- TiSn3S6Se2 [R-3m]: PET-OMAD-S (machine-learned potential) second-order elastic constant C44 24.84 GPa, Hill-averaged Poisson ratio 0.236, longitudinal sound velocity v_l (polycrystalline) 3.952 km s⁻¹, speed of sound (shear waves, polycrystal) 2.323 km s⁻¹, θ_D from the mean sound velocity 269.8 K
- Al₂Co₄GaMn [Pmmm]: mBEEF (remark: doubtful) magnetic moment 0.59 Bohr magnetons per atom
- BaBrO₆Rh [P312]: HSE06 calculated lowest direct bandgap 2.791 eV, hole effective mass (harmonic mean over directions) 3.517 m_0, Hill-averaged shear modulus G_H 45.53 GPa, VRH-averaged elastic modulus E 120.0 GPa, second-order elastic constant C11 223.1 GPa, second-order elastic constant C12 112.6 GPa
- B₂MoO₆Sn [R3̄]: GGA-PBEsol magnetic moment 0.20 Bohr magnetons per atom